DFT results

* aluminum nitride, Re_Al center, charge +3, spin 1/2, about Cs symmetry, nucleus: Al with 4 N at 1.85 to 1.99 Å, 3.13 Å from the atom with the most spin: PBEsol on HSE06 geometries quadrupole coupling constant CQ(²⁷Al) 12.4 MHz, site spin magnetisation (Voronoi-cell integration) 0.014 electrons